Compound & Space group & System & Functional & Remark & Defect formation energy [eV] \\
\hline
Ru$_3$Al & Fm$\bar{3}$m & neutral ruthenium vacancy defect (next to 8 Ru), 32-atom simulation cell, Al-rich chemical potentials & PET-OMat-S (machine-learned potential) & - & 0.67 \\
In$_5$AlAs$_6$ & P3m1 & neutral interstitial aluminum, 36-atom host supercell, chemical potentials taken from the elemental phases & rSCAN & doubtful: it includes the strain energy of another functional's geometry & 2.84 \\
VW4Ge3Si7 & Cm & neutral Si vacancy (site 4 of 7), 30-atom cell, from the pure elements & PBEsol & - & 2.96 \\
SnSi$_2$Ge$_3$ & I$\bar{4}$m2 & neutral germanium vacancy defect (next to 4 Si), 54-atom host supercell, chemical potentials taken from the elemental phases & AM05 & doubtful: it includes the strain energy of another functional's geometry & 2.57 \\
SnPtSe$_4$ & P$\bar{3}$m1 & neutral tin-on-selenium antisite defect (next to 3 Sn), 24-atom host supercell, chemical potentials taken from the elemental phases & r2SCAN+D3(BJ) & - & 1.67 \\
ordered WSe$_{1.5}$Te$_{0.5}$ & P3m1 & neutral tungsten-on-selenium antisite defect (site 3 of 3), 24-atom host supercell, chemical potentials taken from the elemental phases & rev-vdW-DF2 & - & 5.33 \\
cupric oxide & P4$_2$/mmc & neutral oxygen vacancy defect, 32-atom simulation cell, O-rich chemical potentials & PBEsol & - & 2.15 \\
Ge2N2O & Cmc21 & neutral O vacancy, 30-atom cell, from the pure elements & SevenNet-l3i5 (machine-learned potential) & - & 3.35 \\
Sc2O2S & P63/mmc & neutral O vacancy, 30-atom cell, from the pure elements & PBEsol & - & 5.90 \\
α-sodium aluminate & R$\bar{3}$m & neutral aluminum vacancy defect, biaxially strained by +1.2% in the (0001) plane (ordered-cell indices), supercell of 28 atoms, chemical potentials of the pure elements & PBE+rVV10L & doubtful: it includes the strain energy of another functional's geometry & 11.33 \\
orthorhombic perovskite potassium niobate & - & neutral hydrogen in an interstitial position, 30-atom host supercell, chemical potentials taken from the elemental phases & PBE & doubtful: it includes the strain energy of another functional's geometry & 0.62 \\
copper thiochromite & I4$_1$/amd & neutral oxygen in an interstitial position, 28-atom host supercell, chemical potentials taken from the elemental phases & PBEsol & - & -0.10 \\
In$_2$Ga$_2$As$_3$Sb & Pm & neutral gallium-on-arsenic antisite defect (site 3 of 3), 32-atom host supercell, chemical potentials taken from the elemental phases & PBEsol & doubtful: it includes the strain energy of another functional's geometry & 1.58 \\
hexagonal-diamond germanium & P6$_3$/mmc & neutral copper in an interstitial position, 48-atom host supercell, chemical potentials taken from the elemental phases & LDA & doubtful: it includes the strain energy of another functional's geometry & 1.69 \\
Ga$_5$AlP$_6$ & P3m1 & neutral gallium vacancy defect (site 1 of 5), 48-atom host supercell, chemical potentials taken from the elemental phases & MACE-MPA-0+D3(BJ) (machine-learned potential) & - & 3.17 \\
VMoN2 & P63/mmc & neutral Mo vacancy, 32-atom cell, from the pure elements & PET-OMat-S (machine-learned potential) & - & 1.92 \\